First-principles data

Crystal, Space group, Theory, Remark, Energy of mixing from Al and In in the Fm-3m structure [meV/atom]
cubic InAl₃, Pm-3m, DFT (PBE), doubtful: it includes the strain energy of another functional's geometry, 159.6